* reaction Mo(acac)* + O* → Mo* + CH3C(O)2CHC(CH3)O* on Mo(321), acac: acetylacetonate: RPBE//rev-vdW-DF2 (remark: the barrier may be too low, as DFT didn't follow the whole path) activation barrier from the separately adsorbed reactants 2.64 eV
* H transfer from HCOOH* to Me-amd* to form HMe-amd* and HCOO* on Ir(111), HMe-amd: N,N'-dimethylacetamidine, Me-amd: N,N'-dimethylacetamidinate: r2SCAN+rVV10//rev-vdW-DF2 (remark: the same calculation in rev-vdW-DF2 missed its lab check) activation barrier from the separately adsorbed reactants 0.40 eV
* CH3CH2OH* + Cl* → CH3CH2O* + HCl* step on the (0001) surface of Ru: r2SCAN+rVV10//rev-vdW-DF2 (remark: the same calculation in rev-vdW-DF2 missed its lab check) activation barrier from the separately adsorbed reactants 1.95 eV
* Ta(CH3)2NCl2* + H* → Ta(CH3)NCl2* + CH4* on the N-terminated ε-TaN(10-11) surface: optB88-vdW//rev-vdW-DF2 (remark: the same calculation in rev-vdW-DF2 missed its lab check; a lower path, on which other bonds change too, may exist; a much lower path may exist) activation barrier from the separately adsorbed reactants 1.88 eV